First-principles data

amorphous SiO2/amorphous InGaZnO4 heterostructure, added Sn atom (bonded to 4 O at 1.92 to 1.98 Å; 2.4 Å into the amorphous InGaZnO4 from the interface) at Sn on Ga's site with added H (charge +2; 3.1 Å into the amorphous InGaZnO4 from the interface) in a stack | HSE (remark: one small model of the interface) | Sn IAO charge (ground state): 1.74 e